Calculated properties

According to r²SCAN+SOC, Pd3Te2Se2 (space group Cm) (remark: doubtful: it includes the strain energy of another functional's geometry) has a mixing energy relative to Pd3Te4 and Pd3Se4 in the C2/m structure of 8.342 meV per atom.